1. CuIn3Sb2Te2 [P-4m2], temperature: 300, mass of: Cu, mass: 107.9: Boltzmann equation in PET-MAD, on a structure that the potential relaxed and DFT didn't, with Cu's mass set to 107.9 average κ_L at 300 K (MLIP, BTE, one element's mass modified) 6.77 W/(m K), κ_L along the highest-κ_L direction with one element's mass modified (BTE, MLIP, 300 K) 7.04 W/(m K), lowest directional κ_L at 300 K from the phonon Boltzmann transport equation using a machine-learning interatomic potential, with one element's mass modified 6.22 W/(m K), κ_lat anisotropy (max/min) at 300 K from the phonon BTE using an ML potential, with mass substitution on one element 1.13, directionally averaged lattice thermal conductivity of the isotopically pure crystal at 300 K from the Boltzmann transport equation using a machine-learned interatomic potential, with a modified mass for one element 6.82 W/(m K), average fractional linewidth Γ/ω at T = 300 K from the ML-potential phonon BTE with a fictitious mass for one atomic species 1.50 %
2. calcium tin oxide (Ca2SnO4) [Pbam], temperature: 300, mass of: Sn, mass: 91.2: Boltzmann equation in PET-MAD, on a structure that the potential relaxed and DFT didn't, with Sn's mass set to 91.2 average κ_L at 300 K (MLIP, BTE, one element's mass modified) 11.18 W/(m K), κ_L along the highest-κ_L direction with one element's mass modified (BTE, MLIP, 300 K) 16.78 W/(m K), lowest directional κ_L at 300 K from the phonon Boltzmann transport equation using a machine-learning interatomic potential, with one element's mass modified 8.24 W/(m K), κ_lat anisotropy (max/min) at 300 K from the phonon BTE using an ML potential, with mass substitution on one element 2.04, directionally averaged lattice thermal conductivity of the isotopically pure crystal at 300 K from the Boltzmann transport equation using a machine-learned interatomic potential, with a modified mass for one element 11.34 W/(m K), average fractional linewidth Γ/ω at T = 300 K from the ML-potential phonon BTE with a fictitious mass for one atomic species 1.43 %
3. LiMnVO4 [Cmcm], temperature: 300, mass of: Li, mass: 63.5: Boltzmann equation in PET-OMat, on a structure that the potential relaxed and DFT didn't, with Li's mass set to 63.5 average κ_L at 300 K (MLIP, BTE, one element's mass modified) 2.63 W/(m K), κ_L along the highest-κ_L direction with one element's mass modified (BTE, MLIP, 300 K) 2.94 W/(m K), lowest directional κ_L at 300 K from the phonon Boltzmann transport equation using a machine-learning interatomic potential, with one element's mass modified 2.05 W/(m K), κ_lat anisotropy (max/min) at 300 K from the phonon BTE using an ML potential, with mass substitution on one element 1.43, directionally averaged lattice thermal conductivity of the isotopically pure crystal at 300 K from the Boltzmann transport equation using a machine-learned interatomic potential, with a modified mass for one element 2.67 W/(m K), average fractional linewidth Γ/ω at T = 300 K from the ML-potential phonon BTE with a fictitious mass for one atomic species 5.40 %
4. magnesium gallium oxide (MgGa2O4) [P4122], temperature: 300, grain: 50, mass of: Mg, mass: 50.9: Boltzmann equation in PET-OMat, on a structure that the potential relaxed and DFT didn't, with Mg's mass set to 50.9 average κ_L at 300 K (MLIP, BTE, one element's mass modified) 24.10 W/(m K), κ_L along the highest-κ_L direction with one element's mass modified (BTE, MLIP, 300 K) 25.77 W/(m K), lowest directional κ_L at 300 K from the phonon Boltzmann transport equation using a machine-learning interatomic potential, with one element's mass modified 23.27 W/(m K), κ_lat anisotropy (max/min) at 300 K from the phonon BTE using an ML potential, with mass substitution on one element 1.11, directionally averaged lattice thermal conductivity of the isotopically pure crystal at 300 K from the Boltzmann transport equation using a machine-learned interatomic potential, with a modified mass for one element 24.50 W/(m K), average fractional linewidth Γ/ω at T = 300 K from the ML-potential phonon BTE with a fictitious mass for one atomic species 1.25 %
5. calcium magnesium zinc phosphide (CaMgZnP2) [P3m1], temperature: 300, mass of: Ca, mass: 24.3: Boltzmann equation in PET-MAD, on a structure that the potential relaxed and DFT didn't, with Ca's mass set to 24.3 average κ_L at 300 K (MLIP, BTE, one element's mass modified) 4.69 W/(m K), κ_L along the highest-κ_L direction with one element's mass modified (BTE, MLIP, 300 K) 5.27 W/(m K), lowest directional κ_L at 300 K from the phonon Boltzmann transport equation using a machine-learning interatomic potential, with one element's mass modified 3.52 W/(m K), κ_lat anisotropy (max/min) at 300 K from the phonon BTE using an ML potential, with mass substitution on one element 1.50, directionally averaged lattice thermal conductivity of the isotopically pure crystal at 300 K from the Boltzmann transport equation using a machine-learned interatomic potential, with a modified mass for one element 4.81 W/(m K), average fractional linewidth Γ/ω at T = 300 K from the ML-potential phonon BTE with a fictitious mass for one atomic species 1.71 %
6. titanium vanadium oxide (TiV2O4) [C2/m], temperature: 300, mass of: Ti, mass: 12.0: Boltzmann equation in PET-OMat, on a structure that the potential relaxed and DFT didn't, with Ti's mass set to 12 (remark: without scattering by spins) average κ_L at 300 K (MLIP, BTE, one element's mass modified) 10.03 W/(m K), κ_L along the highest-κ_L direction with one element's mass modified (BTE, MLIP, 300 K) 12.23 W/(m K), lowest directional κ_L at 300 K from the phonon Boltzmann transport equation using a machine-learning interatomic potential, with one element's mass modified 7.19 W/(m K), κ_lat anisotropy (max/min) at 300 K from the phonon BTE using an ML potential, with mass substitution on one element 1.70, directionally averaged lattice thermal conductivity of the isotopically pure crystal at 300 K from the Boltzmann transport equation using a machine-learned interatomic potential, with a modified mass for one element 10.04 W/(m K), lattice thermal conductivity along the a axis at 300 K from the Boltzmann transport equation using a machine learning interatomic potential, with the mass of one element altered 7.75 W/(m K)
7. magnesium cadmium telluride (MgCd4Te5) [I-4m2], temperature: 300, mass of: Cd, mass: 200.6: Boltzmann equation in PET-MAD, on a structure that the potential relaxed and DFT didn't, with Cd's mass set to 200.6 average κ_L at 300 K (MLIP, BTE, one element's mass modified) 2.92 W/(m K), κ_L along the highest-κ_L direction with one element's mass modified (BTE, MLIP, 300 K) 3.03 W/(m K), lowest directional κ_L at 300 K from the phonon Boltzmann transport equation using a machine-learning interatomic potential, with one element's mass modified 2.70 W/(m K), κ_lat anisotropy (max/min) at 300 K from the phonon BTE using an ML potential, with mass substitution on one element 1.12, directionally averaged lattice thermal conductivity of the isotopically pure crystal at 300 K from the Boltzmann transport equation using a machine-learned interatomic potential, with a modified mass for one element 2.97 W/(m K), average fractional linewidth Γ/ω at T = 300 K from the ML-potential phonon BTE with a fictitious mass for one atomic species 1.90 %
8. Mg3In2S6 [R3], temperature: 300, mass of: In, mass: 69.7: Boltzmann equation in PET-MAD, on a structure that the potential relaxed and DFT didn't, with In's mass set to 69.7 average κ_L at 300 K (MLIP, BTE, one element's mass modified) 5.99 W/(m K), κ_L along the highest-κ_L direction with one element's mass modified (BTE, MLIP, 300 K) 6.66 W/(m K), lowest directional κ_L at 300 K from the phonon Boltzmann transport equation using a machine-learning interatomic potential, with one element's mass modified 5.65 W/(m K), κ_lat anisotropy (max/min) at 300 K from the phonon BTE using an ML potential, with mass substitution on one element 1.18, directionally averaged lattice thermal conductivity of the isotopically pure crystal at 300 K from the Boltzmann transport equation using a machine-learned interatomic potential, with a modified mass for one element 6.04 W/(m K), average fractional linewidth Γ/ω at T = 300 K from the ML-potential phonon BTE with a fictitious mass for one atomic species 1.10 %